NaScSeTe (space group R3m, No. 160) | WC | directionally averaged hole effective mass (harmonic mean) 0.298 mₑ
Cs2K2BeBi2 (space group R-3m, No. 166) | r2SCAN+D3(BJ) (remark: doubtful) | directionally averaged hole effective mass (harmonic mean) 1.287 mₑ
Ca4AsSbO (space group I4mm) | AM05 | directionally averaged hole effective mass (harmonic mean) 0.294 mₑ
Ag3VS2Se2 (space group Cmm2, No. 35) | DFT (LDA) | directionally averaged hole effective mass (harmonic mean) 0.671 mₑ
HgInBr (space group F-43m, No. 216) | DFT-r2SCAN | directionally averaged hole effective mass (harmonic mean) 0.194 mₑ
MgIn2SiO6 (space group R3, No. 146) | DFT-PBEsol | directionally averaged hole effective mass (harmonic mean) 4.079 mₑ | G_VRH 90.16 GPa | Hill Young's modulus EH 227.2 GPa | elastic stiffness constant C11 334.0 GPa | elastic stiffness constant C12 139.4 GPa
CaGaAlS4 (space group Cmcm, No. 63) | DFT-PBEsol (remark: doubtful) | directionally averaged hole effective mass (harmonic mean) 1.318 mₑ
KBaBi (space group F-43m, No. 216) | AM05 (remark: doubtful) | directionally averaged hole effective mass (harmonic mean) 1.044 mₑ
NaLi2Sb (space group R3m, No. 160) | DFT (LDA) (remark: doubtful) | directionally averaged hole effective mass (harmonic mean) 0.267 mₑ
Y3NO3 (space group R-3m, No. 166) | DFT (LDA) | directionally averaged hole effective mass (harmonic mean) 0.843 mₑ
NaInAs2O7 (space group C2, No. 5) | DFT-PBEsol (remark: doubtful) | directionally averaged hole effective mass (harmonic mean) 3.171 mₑ
InGaSSe2 (space group Cc, No. 9) | DFT-r2SCAN (remark: doubtful) | directionally averaged hole effective mass (harmonic mean) 1.215 mₑ
In2Al5As7 (space group I-4m2) | rMS-RPBEl | directionally averaged hole effective mass (harmonic mean) 0.234 mₑ
ZrSe2Cl2 (space group C2/m, No. 12) | r2SCAN+D3(BJ) (remark: doubtful) | directionally averaged hole effective mass (harmonic mean) 1.109 mₑ
Li2CdGeS3Se (space group Cm, No. 8) | DFT-PBEsol (remark: doubtful) | directionally averaged hole effective mass (harmonic mean) 1.301 mₑ
Na2MgSiSe4 (space group I-42m, No. 121) | DFT-r2SCAN | directionally averaged hole effective mass (harmonic mean) 0.864 mₑ